Simulation summary

When a (10-17)-oriented surface of rhombohedral trifluorosulfonium tetrafluoroborate ((SF3)(BF4)) (space group R3) is calculated with r²SCAN+rVV10, the surface energy is 0.12 J/m2.

When a (130)-oriented surface of orthorhombic Fe2RuTe3Se3 (space group Pmn21) (no spin) is calculated with r²SCAN+rVV10, the surface energy is 0.93 J/m2.

When a (10-11)-oriented surface of rhombohedral silicon sesquioxide (Si2O3) (space group R-3c) is calculated with r2SCAN meta-GGA, the surface energy is 1.48 J/m2.

When a (100)-oriented surface of tetragonal NiPtS2 (space group P42/m) (no spin) is calculated with r2SCAN meta-GGA, the surface energy is 1.04 J/m2.

We ran r2SCAN meta-GGA on a (11-23)-oriented surface of rhombohedral CdZn4S5 (space group R3m) and found that its surface energy is 0.61 J/m2.

When a (221)-oriented surface of orthorhombic manganese dioxide (MnO2) (space group Pbcn) is calculated with r2SCAN meta-GGA, the surface energy is 1.42 J/m2.

We ran r2SCAN meta-GGA on a (150)-oriented surface of orthorhombic HfTa8MoGa2 (space group Cccm) and found that its surface energy is 2.52 J/m2.

When a (100)-oriented surface of cubic Rb2Ba2Mg7Ga4F24 (space group Fd-3m) is calculated with r2SCAN meta-GGA, the surface energy is 0.47 J/m2.

When a (110)-oriented surface of tetragonal Cu2AuPSe4 (space group I-42m) is calculated with r2SCAN meta-GGA, the surface energy is 0.27 J/m2.

When a (001)-oriented surface of tetragonal HfGeTe (space group P4/nmm) is calculated with r2SCAN meta-GGA, the surface energy is 0.06 J/m2.

When a (001)-oriented surface of monoclinic Bi2Br5Cl (space group Pm) is calculated with r²SCAN+rVV10, the surface energy is 0.15 J/m2.

We ran r2SCAN meta-GGA on a (10-12)-oriented surface of hexagonal YZrNbB6 (space group P6mm) and found that its surface energy is 2.88 J/m2.

We ran r2SCAN meta-GGA on a (01-12)-oriented surface of trigonal SrMgZnSb2 (space group P3m1) and found that its surface energy is 0.52 J/m2.

When a (031)-oriented surface of orthorhombic K2NaTeSe2Cl (space group Amm2) is calculated with r²SCAN+rVV10, the surface energy is 0.41 J/m2.

We ran r2SCAN meta-GGA on a (001)-oriented surface of tetragonal Pd2Cu11Zn7 (space group P4/mmm) (another cut) and found that its surface energy is 1.45 J/m2.

We ran r2SCAN meta-GGA on a (110)-oriented surface of orthorhombic NdCrB4 (space group Cmmm) and found that its surface energy is 2.52 J/m2.

When a (102)-oriented surface of monoclinic HgZn3Sb8 (space group P21) is calculated with r²SCAN+rVV10, the surface energy is 0.49 J/m2.

When a (021)-oriented surface of orthorhombic HfPo2Te3 (space group Cmcm) is calculated with r²SCAN+rVV10, the surface energy is 0.25 J/m2.

We ran r²SCAN+rVV10 on a (0001)-oriented surface of rhombohedral CdPdO3 (space group R-3) and found that its surface energy is 0.85 J/m2.

We ran r2SCAN meta-GGA on a (106)-oriented surface of tetragonal CdZn2Ge3As2P4 (space group I-42d) and found that its surface energy is 0.78 J/m2.

We ran r2SCAN meta-GGA on the (102) surface of MgBeSe2 (space group I-42d) and found that its surface energy is 0.50 J/m2.

When the (100) surface of Aurivillius-phase SrBi2Ta2O9 (space group Cmc21) is calculated with r2SCAN meta-GGA, the surface energy is 0.83 J/m2.

When a (150)-oriented surface of orthorhombic Pt3Al4Si4 (space group Ibam) is calculated with r2SCAN meta-GGA, the surface energy is 1.05 J/m2.

When a (102)-oriented surface of tetragonal KCu4Te2S (space group P4/mmm) is calculated with DFT (PBEsol), the surface energy is 0.22 J/m2.